Calculations on orthorhombic In₃Pt₂Mg in Pmc2₁ with r²SCAN yield a plasma energy of 4.06 eV, an rms Fermi velocity ⟨v_F²⟩^(1/2) of 7.11 ×10⁵ m/s, a ρ0λ product of 22.5 ×10⁻¹⁶ Ω m², a lowest Drude plasma frequency of 3.00 eV, a largest intraband plasma frequency of 5.12 eV and a resistivity–mean free path product along the best axis of 15.1 ×10⁻¹⁶ Ω m². Calculations on orthorhombic Co₈LaP₅ in Pmmn with r²SCAN yield a plasma energy of 1.39 eV, an rms Fermi velocity ⟨v_F²⟩^(1/2) of 1.52 ×10⁵ m/s, a ρ0λ product of 43.4 ×10⁻¹⁶ Ω m², a lowest Drude plasma frequency of 0.38 eV, a largest intraband plasma frequency of 2.05 eV and a resistivity–mean free path product along the best axis of 21.1 ×10⁻¹⁶ Ω m². Calculations on La2CrC2 in P42/mnm with r²SCAN yield a plasma energy of 1.54 eV, an rms Fermi velocity ⟨v_F²⟩^(1/2) of 2.51 ×10⁵ m/s, a ρ0λ product of 60.6 ×10⁻¹⁶ Ω m², a lowest Drude plasma frequency of 0.85 eV, a largest intraband plasma frequency of 1.79 eV and a resistivity–mean free path product along the best axis of 47.0 ×10⁻¹⁶ Ω m². With r²SCAN+rVV10, we obtain for rhombohedral InY₂S in R3m a plasma energy of 3.52 eV, an rms Fermi velocity ⟨v_F²⟩^(1/2) of 4.83 ×10⁵ m/s, a ρ0λ product of 20.2 ×10⁻¹⁶ Ω m², a lowest Drude plasma frequency of 2.52 eV, a largest intraband plasma frequency of 3.93 eV and a resistivity–mean free path product along the best axis of 16.9 ×10⁻¹⁶ Ω m². With r²SCAN, we obtain for Sr3Pd20Si6 in Fm-3m a plasma energy of 3.03 eV, an rms Fermi velocity ⟨v_F²⟩^(1/2) of 4.14 ×10⁵ m/s and a ρ0λ product of 23.5 ×10⁻¹⁶ Ω m². With r²SCAN, we obtain for monoclinic Pt₆Pd₂Ni in C2/m a plasma energy of 4.22 eV, an rms Fermi velocity ⟨v_F²⟩^(1/2) of 2.94 ×10⁵ m/s, a ρ0λ product of 9.95 ×10⁻¹⁶ Ω m², a lowest Drude plasma frequency of 3.90 eV, a largest intraband plasma frequency of 4.56 eV and a resistivity–mean free path product along the best axis of 8.99 ×10⁻¹⁶ Ω m². With r²SCAN, we obtain for hexagonal Ga₃Pd₂NiHf₃ in P6̄ a plasma energy of 1.59 eV, an rms Fermi velocity ⟨v_F²⟩^(1/2) of 2.86 ×10⁵ m/s, a ρ0λ product of 63.0 ×10⁻¹⁶ Ω m², a lowest Drude plasma frequency of 0.58 eV, a largest intraband plasma frequency of 2.64 eV and a resistivity–mean free path product along the best axis of 23.9 ×10⁻¹⁶ Ω m². Calculations on tetragonal Pd₃MnLa₂Ge₄ in P4̄m2 with r²SCAN yield a plasma energy of 3.76 eV, an rms Fermi velocity ⟨v_F²⟩^(1/2) of 5.01 ×10⁵ m/s, a ρ0λ product of 18.8 ×10⁻¹⁶ Ω m², a lowest Drude plasma frequency of 1.43 eV, a largest intraband plasma frequency of 4.50 eV and a resistivity–mean free path product along the best axis of 13.5 ×10⁻¹⁶ Ω m². Calculations on orthorhombic IrMn₂O₆ in Pnnm with r²SCAN+U yield a plasma energy of 0.30 eV, an rms Fermi velocity ⟨v_F²⟩^(1/2) of 1.18 ×10⁵ m/s, a ρ0λ product of 734 ×10⁻¹⁶ Ω m², a lowest Drude plasma frequency of 0.29 eV, a largest intraband plasma frequency of 0.31 eV and a resistivity–mean free path product along the best axis of 718 ×10⁻¹⁶ Ω m². Calculations on monoclinic CoSr₂O₄ in C2/m with r²SCAN+U yield a plasma energy of 1.77 eV, an rms Fermi velocity ⟨v_F²⟩^(1/2) of 5.79 ×10⁵ m/s, a ρ0λ product of 90.2 ×10⁻¹⁶ Ω m², a lowest Drude plasma frequency of 0.18 eV, a largest intraband plasma frequency of 3.05 eV and a resistivity–mean free path product along the best axis of 30.6 ×10⁻¹⁶ Ω m². Calculations on cubic InMg₂Ca in F4̄3m with r²SCAN yield a plasma energy of 5.50 eV, an rms Fermi velocity ⟨v_F²⟩^(1/2) of 9.97 ×10⁵ m/s and a ρ0λ product of 16.2 ×10⁻¹⁶ Ω m². Calculations on La2RuGe in P21/m with r²SCAN yield a plasma energy of 2.79 eV, an rms Fermi velocity ⟨v_F²⟩^(1/2) of 3.23 ×10⁵ m/s, a ρ0λ product of 21.8 ×10⁻¹⁶ Ω m², a lowest Drude plasma frequency of 2.15 eV, a largest intraband plasma frequency of 3.19 eV and a resistivity–mean free path product along the best axis of 17.3 ×10⁻¹⁶ Ω m². With r²SCAN, we obtain for monoclinic Al₁₁FeY in C2/m a plasma energy of 3.88 eV, an rms Fermi velocity ⟨v_F²⟩^(1/2) of 4.99 ×10⁵ m/s, a ρ0λ product of 18.1 ×10⁻¹⁶ Ω m², a lowest Drude plasma frequency of 3.12 eV, a largest intraband plasma frequency of 4.35 eV and a resistivity–mean free path product along the best axis of 15.0 ×10⁻¹⁶ Ω m². With r²SCAN, we obtain for Cr2B in C2/m a plasma energy of 3.68 eV, an rms Fermi velocity ⟨v_F²⟩^(1/2) of 2.75 ×10⁵ m/s, a ρ0λ product of 10.7 ×10⁻¹⁶ Ω m², a lowest Drude plasma frequency of 3.13 eV, a largest intraband plasma frequency of 4.17 eV and a resistivity–mean free path product along the best axis of 8.22 ×10⁻¹⁶ Ω m². With r²SCAN, we obtain for orthorhombic Ru₅VNb₂ in Pbam a plasma energy of 3.31 eV, an rms Fermi velocity ⟨v_F²⟩^(1/2) of 4.10 ×10⁵ m/s, a ρ0λ product of 20.1 ×10⁻¹⁶ Ω m², a lowest Drude plasma frequency of 2.75 eV, a largest intraband plasma frequency of 3.69 eV and a resistivity–mean free path product along the best axis of 16.6 ×10⁻¹⁶ Ω m². With r²SCAN, we obtain for Heusler ScNi2Sn in Fm-3m a plasma energy of 4.11 eV, an rms Fermi velocity ⟨v_F²⟩^(1/2) of 4.16 ×10⁵ m/s and a ρ0λ product of 12.7 ×10⁻¹⁶ Ω m².